Simulation summary

Pd3Te2 (space group Cmcm), (100)-oriented surface by r²SCAN → surface energy σ 0.58 J/m²